DFT-PBEsol run on BaO6PbZr2 (P4/mmm, tetragonal), -1.6% uniaxial strain along [001] finished: m_e* = 0.44 m_0
revPBE run on Ca2TiSnO6 (P4mm) (remark: doubtful) finished: m_e* = 0.71 m_0
DFT-PBE run on GeMg2O6Ti (R3, rhombohedral) (remark: doubtful) finished: m_e* = 2.16 m_0
WC run on Al5P4As (Imm2), -2% uniaxial strain along [100] finished: m_e* = 0.32 m_0
DFT-PBE run on GeN4SiZn2 (P2_1, monoclinic), +2.25% shear strain between [001] and [010] finished: m_e* = 0.27 m_0
DFT (LDA) run on Bi3GeSbTe7 (P3m1, trigonal) (remark: doubtful: the gap is so narrow that the bands may be inverted) finished: m_e* = 0.11 m_0
WC run on Ba2PbHfO6 (P4/mmm) finished: m_e* = 0.25 m_0
DFT-PBE run on PbFCl (P63/mmc) finished: m_e* = 0.60 m_0
PBE+D3(BJ) run on 4H-tin disulfide finished: m_e* = 0.37 m_0
DFT-PBE run on In2GaAlN4 (P3m1), +1.5% biaxial strain in the (11-20) plane, other dimensions held finished: m_e* = 0.07 m_0
DFT-PBEsol run on Cd2HgZnS4 (Cm) finished: m_e* = 0.10 m_0
DFT (r2SCAN) run on Ag2Cl6LiSc (Fm-3m, cubic), at 4.5 GPa finished: m_e* = 0.36 m_0